| compound | system | method | remark | relative energy with respect to the ferroelectric Pca2_1 film [meV per formula unit] |
|---|---|---|---|---|
| Sn-doped polar orthorhombic ZrO2 (Pca2₁) with Sn on 6.25% of cation sites | clamped to the polar phase's (001) plane at -2% biaxial strain, in its own lowest orientation, one quasi-random Zr30Sn2O64 cell | DFT-r2SCAN | not checked against measurements | -17.7 |
| P42/nmc tetragonal ZrO2, Ga on 6.25% of cation sites, compensating O vacancies on 1.56% of O sites | clamped to the polar phase's (111) plane at +2% biaxial strain, in its own lowest orientation, one quasi-random Zr30Ga2O63 cell | HSE06 on r2SCAN+rVV10 geometries | the same calculation in r2SCAN+rVV10 missed its lab check; the tetragonal cell is distorted, and is tetragonal only on average | 0.2 |
| P42/nmc tetragonal HfO2, Gd on 6.25% of cation sites, compensating O vacancies on 1.56% of O sites | clamped to the polar phase's (111) plane at -1% biaxial strain, in its own lowest orientation, one quasi-random Hf30Gd2O63 cell | r2SCAN+rVV10 | this method missed its lab check; the tetragonal cell is distorted, and is tetragonal only on average | 29.7 |
| N-doped tetragonal (P42/nmc) ZrO2 with N on 3.12% of anion sites and charge-compensating O vacancies on 1.56% of O sites | clamped to the polar phase's (001) plane at +2% biaxial strain, in its own lowest orientation, Zr32O61N2 cell | HSE06 on r2SCAN+rVV10 geometries | the same calculation in r2SCAN+rVV10 missed its lab check; the tetragonal cell is distorted, and is tetragonal only on average | -42.9 |